low-density non-crystalline InGaZnO4 (mass density 5.53 g/cm³), O atom (bonded to 2 In, 1 Ga and 1 Zn at 1.89 to 2.26 Å), undefected host, quenched structure no. 7 by LAK on r²SCAN geometries (remark: such values missed their lab check; a learned potential made the glass) => oxygen-17 quadrupolar coupling C_Q -2.08 MHz
amorphous In-Ga-Zn-O (In:Ga:Zn = 1:3:2), O atom (bonded to 1 In, 1 Ga and 1 Zn at 1.82 to 2.12 Å), undefected host, quenched structure no. 3 by HSE06 on r²SCAN geometries (remark: such values missed their lab check; a learned potential made the glass) => oxygen-17 quadrupolar coupling C_Q 5.85 MHz
amorphous In-Ga-Zn-O (In:Ga:Zn = 1:4:1), O atom (bonded to 1 In and 2 Ga; 3.11 Å from the defect) at an O vacancy (charge +2; the missing O was bonded to 3 Ga; nearest metals Ga at 2.0 Å, Ga at 2.1 Å, Ga at 2.2 Å, Ga at 2.9 Å and Ga at 3.5 Å) by HSE06 on r²SCAN geometries (remark: such values missed their lab check; a learned potential made the glass; includes a lasting rearrangement of the glass) => oxygen-17 quadrupolar coupling C_Q 4.39 MHz
amorphous ternary oxide containing indium and gallium in a mole ratio of 1 to 5, O atom (bonded to 3 Ga; 3.54 Å from the defect) at interstitial H (charge -1; as a hydroxyl; nearest metals Ga at 2.6 Å, Ga at 2.6 Å, Ga at 2.7 Å, Ga at 2.8 Å and Ga at 2.8 Å) by HSE06 on r²SCAN geometries (remark: such values missed their lab check; a learned potential made the glass; metals trap two of the electrons, and in HSE06 such forms are almost never as stable as charge +1; includes a lasting rearrangement of the glass) => oxygen-17 quadrupolar coupling C_Q 4.87 MHz
amorphous In-Ga-Zn oxide (In:Ga:Zn = 4:2:3), O atom (neighbours Ga at 1.80 Å (which has 4 O), In at 2.04 Å (5 O), In at 2.29 Å (6 O); 2.56 Å from the defect) at an O vacancy holding one H (charge -1; as H on metal; the missing O was bonded to 3 In; nearest metals In at 1.7 Å, In at 2.1 Å, In at 2.3 Å, Ga at 3.0 Å and Zn at 3.1 Å) by LAK on r²SCAN geometries (remark: such values missed their lab check; a learned potential made the glass; it may ionize in a larger cell; metals trap two of the electrons, and in HSE06 such forms are almost never as stable as charge +1) => oxygen-17 quadrupolar coupling C_Q 5.30 MHz, ηQ 0.34
amorphous ternary oxide containing indium and gallium in a mole ratio of 1 to 1, O atom (bonded to 1 In and 2 Ga at 1.86 to 2.13 Å), undefected host, quenched structure no. 3 by LAK on r²SCAN geometries (remark: such values missed their lab check; a learned potential made the glass) => oxygen-17 quadrupolar coupling C_Q 4.98 MHz
amorphous In-Ga-Zn oxide (In:Ga:Zn = 3:1:2), O atom (bonded to 2 In and 2 Zn; 3.15 Å from the defect) at interstitial H (charge +1; as a hydroxyl; nearest metals Zn at 2.4 Å, In at 2.7 Å, In at 2.7 Å, In at 2.7 Å and Ga at 3.4 Å) by HSE06 on r²SCAN geometries (remark: such values missed their lab check; a learned potential made the glass) => oxygen-17 quadrupolar coupling C_Q -1.52 MHz
amorphous In-Ga-Zn-O (In:Ga:Zn = 5:1:6), O atom (bonded to 2 In and 2 Zn; 2.65 Å from the defect) at an O vacancy holding one H (charge -1; as H on metal; the missing O was bonded to 1 In and 3 Zn; nearest metals Zn at 1.6 Å, Zn at 1.8 Å, In at 2.0 Å, Zn at 2.2 Å and Zn at 3.1 Å) by LAK on r²SCAN geometries (remark: such values missed their lab check; a learned potential made the glass; it may ionize in a larger cell; metals trap two of the electrons, and in HSE06 such forms are almost never as stable as charge +1) => oxygen-17 quadrupolar coupling C_Q 1.98 MHz